Computed values

According to MACE-MPA-0 (machine-learned potential), a neutral As-on-In antisite (site 3 of 3) in In3Ga3As2Sb4 in P3m1 (36-atom cell, from the pure elements) has a formation energy of 1.28 eV.
According to vdW-DF3-opt1, neutral As on the Bi site in SrBiAs in Cmcm (30-site supercell, all Δμ = 0 relative to the elemental phases) (remark: doubtful: it includes the strain energy of another functional's geometry) has a formation energy of 0.10 eV.
At the r²SCAN+SOC level, a neutral H interstitial defect in ScZr4 in C2/m (Sc-rich limit, 30-atom supercell) (remark: doubtful: it includes the strain energy of another functional's geometry) shows a formation energy of -0.79 eV.
According to DFT-PBEsol, a neutral Co vacancy in CoPtF6 in P-31c (48-atom cell, from the pure elements) has a formation energy of 2.76 eV.
At the hybrid DFT (HSE06) level, a neutral Cu vacancy (10-fold site) in SrCu12 in C2/m (26-atom cell, Cu-rich) (remark: doubtful: it includes the strain energy of another functional's geometry) shows a formation energy of 0.87 eV.
According to PBEsol+SOC, a neutral Sn vacancy in Nb2CuSn in P4/mmm (32-site supercell, all Δμ = 0 relative to the elemental phases) (remark: doubtful: it includes the strain energy of another functional's geometry) has a formation energy of 3.66 eV.
At the DFT (r2SCAN) level, neutral Ge on the Al site in Co2Al2Ge in P-3m1 (30-site supercell, all Δμ = 0 relative to the elemental phases) shows a formation energy of 0.34 eV.
According to OFR2, a neutral Zr vacancy (next to 11 Zr) in YZr11 in P6/mmm (Zr-rich limit, 36-atom supercell) (remark: doubtful: it includes the strain energy of another functional's geometry) has a formation energy of 1.33 eV.
At the hybrid DFT (HSE06) level, a neutral H interstitial defect in YInAl2N4 in I-4 (40-site supercell, all Δμ = 0 relative to the elemental phases) (remark: doubtful: it includes the strain energy of another functional's geometry) shows a formation energy of 1.64 eV.
According to DFT (r2SCAN), a neutral Nb vacancy (site 1 of 3) in Nb7Rh in R-3m (Rh-rich limit, 32-atom supercell) has a formation energy of 3.27 eV.
According to optB88-vdW, a neutral Pt interstitial in CaPtGe in P31m (27-site supercell, all Δμ = 0 relative to the elemental phases) (remark: doubtful: it includes the strain energy of another functional's geometry) has a formation energy of 1.82 eV.
According to DFT-PBEsol, neutral Sr on the Ba site in Ba2SrAg6 in P-31m (27-site supercell, all Δμ = 0 relative to the elemental phases) has a formation energy of -0.02 eV.
According to hybrid DFT (HSE06), a neutral La vacancy in Mg2LaZn4 in I4/mmm (28-atom cell, from the pure elements) (remark: doubtful: it includes the strain energy of another functional's geometry) has a formation energy of 1.78 eV.
At the hybrid DFT (HSE06) level, neutral Mg on the Ca site in Ca3Mg2Au3 in P63/mcm (32-site supercell, all Δμ = 0 relative to the elemental phases) (remark: doubtful: it includes the strain energy of another functional's geometry) shows a formation energy of 0.34 eV.
At the DFT (r2SCAN) level, a neutral In vacancy (site 1 of 4) in In4NP2As in Pm (32-site supercell, all Δμ = 0 relative to the elemental phases) shows a formation energy of 3.39 eV.
At the hybrid DFT (HSE06) level, a neutral Cu vacancy (7-fold site) in YCu3Ga2 in P63/mmc (36-site supercell, all Δμ = 0 relative to the elemental phases) (remark: doubtful: it includes the strain energy of another functional's geometry) shows a formation energy of 0.57 eV.
At the r²SCAN+SOC level, neutral Ti on the Si site in TiPd5Si in P4/mmm (28-site supercell, all Δμ = 0 relative to the elemental phases) (remark: doubtful: it includes the strain energy of another functional's geometry) shows a formation energy of 1.42 eV.
At the DFT (LDA) level, a neutral Si vacancy (site 2 of 6) in Sn3GeSi6 in Cm (30-site supercell, all Δμ = 0 relative to the elemental phases) (remark: doubtful: it includes the strain energy of another functional's geometry) shows a formation energy of 2.00 eV.
According to SevenNet-0 (machine-learned potential), a neutral O interstitial in Mg4TiSiO8 in C2/m (28-site supercell, all Δμ = 0 relative to the elemental phases) has a formation energy of 1.28 eV.
At the DFT (r2SCAN) level, a neutral Mg vacancy (11-fold site) in Mg4In2N in I41/amd (28-site supercell, all Δμ = 0 relative to the elemental phases) shows a formation energy of 1.32 eV.
According to PET-OMat-S (machine-learned potential), a neutral Ga interstitial in Sr2Au4Ga3Al in P-4m2 (30-site supercell, all Δμ = 0 relative to the elemental phases) has a formation energy of 1.13 eV.
According to PET-OMAD-S+D3(BJ) (machine-learned potential), a neutral Zn vacancy in ZnGa2S2Te2 in P1 (35-site supercell, all Δμ = 0 relative to the elemental phases) has a formation energy of 1.76 eV.
According to DFT-PBEsol, a neutral Se vacancy (site 1 of 3) in SrY4Se5 in R-3m (30-site supercell, all Δμ = 0 relative to the elemental phases) has a formation energy of 3.90 eV.
At the DFT (r2SCAN) level, a neutral Ag vacancy in L12 AgCu3 in Pm-3m (Ag-rich limit, 32-atom supercell) shows a formation energy of 1.14 eV.